First-principles data

With r2SCAN, we obtain for a Zn atom (bonded to 4 O; 3.38 Å from the defect) at an O vacancy holding two H (charge 0; as two H on metals; the missing O was bonded to 3 In and 1 Zn; nearest metals In at 2.1 Å, In at 2.3 Å, Zn at 2.3 Å, In at 2.4 Å and Zn at 2.9 Å) in InGaZnO4 in the amorphous phase (remark: not checked against measurements; a learned potential made the glass; includes a lasting rearrangement of the glass; with the core hole its sign may differ) a Zn 1s BE shift (initial state only) vs. mean Zn BE of the defect-free film of -0.54 eV and an initial-state Zn 1s core-level binding energy shift relative to the same atom in the defect-free structure of -0.03 eV.